{"compound": "CsWO3F", "space_group": "P-1, #2", "method": "r²SCAN", "bulk modulus [GPa]": 27}
{"compound": "hexagonal YGaO3", "space_group": "P63cm", "method": "DD-r2SCANH with spin-orbit coupling", "calculated band gap [eV]": 5.93}
{"compound": "Sr7SnN6", "space_group": "Pbcn, #60", "method": "r²SCAN", "shear modulus [GPa]": 37, "Young's modulus [GPa]": 92}
{"compound": "CrTe16S7O56", "space_group": "Pm, #6", "method": "HSE", "calculated band gap with spin-orbit coupling [eV]": 3.18}
{"compound": "LiMgScTeO6", "space_group": "R3", "method": "r²SCAN", "bulk modulus [GPa]": 144}
{"compound": "K3Li4Ba4Zn4InF24", "space_group": "P-43m, #215", "method": "r²SCAN", "formation energy [eV per atom]": -3.24}
{"compound": "LaBN2", "space_group": "R-3c", "method": "r²SCAN", "net magnetic moment [μB per atom]": 0.00}
{"compound": "Ba2Ir9Al9", "space_group": "P4/nmm", "method": "r2SCAN+rVV10", "density [g/cm³]": 11.12, "energy above competing phases [meV/atom]": 28, "cohesive energy [eV/atom]": 6.21, "states at Fermi level [per eV per atom]": 0.20}
{"compound": "Cr2C", "space_group": "Pnnm", "method": "r²SCAN", "bulk modulus [GPa]": 129}
{"compound": "LiTaMo3S8", "space_group": "P63/mmc, #194", "method": "r²SCAN", "bulk modulus [GPa]": 51}
{"compound": "Sb2SeBr4", "space_group": "P1", "system": "(11-1) surface", "method": "r2SCAN+rVV10", "surface energy [J/m²]": 0.19}
{"compound": "Ta3Au(41-50) surface", "space_group": "R-3m, #166", "method": "r²SCAN", "surface energy [J/m²]": 2.49}